formula	case	functional	remark	result
SiHMe3 adsorbed on dried amorphous SiO2, with strained, exposed Si and 1.4 free OH per nm²	molecular adsorption, coverage 0.69 nm⁻²	RPBE-D3//r2SCAN+rVV10	the same calculation in r2SCAN+rVV10 missed its lab check; one small patch, and a learned potential made the glass; the surface is metastable, as it has a lower form; at best metastable, as a reacted form is lower in r2SCAN+rVV10	energy of adsorption, negative when adsorption is favorable -0.56 eV
amorphous InGaZnO4 of low density (5.24 g/cm³)	O atom (bonded to 3 Ga; 3.68 Å from the defect) at an O vacancy (charge +2; the missing O was bonded to 1 Ga and 3 Zn; nearest metals Zn at 1.8 Å, Ga at 2.0 Å, Zn at 2.8 Å, Zn at 2.8 Å and In at 3.5 Å)	DFT (r2SCAN)	such values missed their lab check; a learned potential made the glass; includes a lasting rearrangement of the glass	¹⁷O NMR quadrupolar coupling parameter C_Q 6.15 MHz; ηQ 0.23